Computed values

Formula, System, Method, Result
pre-reaction complex of the gas-phase protolysis Ru(NH2)Cl3 + NH3 → Ru(NH2)2Cl2 + HCl, singlet, ωB97X-D3(BJ), r_Ru–Cl (bond cleaved in the reaction) 2.21 angstrom; Ru-Cl MBO (bond broken on reaction) 0.95; r_H–N (bond cleaved in the reaction) 1.02 angstrom; H-N MBO (bond broken on reaction) 0.96; separation of the ruthenium and nitrogen atoms between which the reaction forms a bond 2.15 angstrom; MBO(Ru–N) for the bond formed during the reaction 0.47
RuClF4 + HCl → RuCl2F3 + HF (gas-phase protonolysis), -, ωB97X-D3(BJ), "Ru-Cl distance (new bond, first product) 2.20 angstrom; MBO of the newly formed Ru–Cl bond in product 1 1.15; charge on Ru in the first product from Hirshfeld population analysis 0.82 e; length of the newly formed H–F bond in the second product 0.93 angstrom; Mayer bond order (MBO) of the newly formed H–F bond in the second product 0.97"